DFT results

Calculations on CaCuMgF6 (P-31c) with r2SCAN shifted to the HSE06 gap yield a long-wavelength refractive index of 1.41, a clamped-ion dielectric permittivity ε(∞) of 2.00, a RI at 589 nm of 1.42, a Δn(λ → ∞) of 0.027, a birefringence (λ = 589 nm) of 0.028 and an Abbe coefficient of 99. With r2SCAN+U, we obtain for sillenite FeBi25O40 (P23) a Fe atomic magnetic moment μ(Fe) of 3.77 μ_B. With DFT (r2SCAN), we obtain for Ho4Na5Si4O16F (I-4) a C11 of 192 GPa, a C12 of 88.2 GPa, a C13 of 76.5 GPa, a C33 of 228 GPa, a C44 of 57.0 GPa and a C66 of 51.9 GPa. Calculations on C17H12F12N12 (I-4) with r2SCAN+rVV10 yield an energy above hull (E_hull) of 316 meV atom⁻¹, a cohesive energy E_c of 4.76 eV atom⁻¹ and a D_calc of 1.88 g cm⁻³. With r2SCAN+rVV10, we obtain for K2Na2HgP2 (R-3m) an energy above hull (E_hull) of 26 meV atom⁻¹, a cohesive energy E_c of 2.15 eV atom⁻¹, a D_calc of 3.00 g cm⁻³ and an E_form (SOC) of -0.452 eV atom⁻¹. With DFT (r2SCAN), we obtain for CuPt2Si4 (R-3m) an average Bader charge of Pt of -1.88 e, an average Bader charge of Cu of 0.02 e and an average Bader charge of Si of 0.94 e. With DFT (r2SCAN), we obtain for AgNi9Ta2 (P4/mmm) a distance between the nearest tantalum and nickel atoms of 2.49 Å, a shortest Ni–Ni distance of 2.54 Å and a distance between the nearest nickel and silver atoms of 2.57 Å. Calculations on C7H14Br2O3 (Pmn21) with r2SCAN+rVV10 yield a C44 of 3.5 GPa, a C55 of 6.8 GPa and a C66 of 2.2 GPa.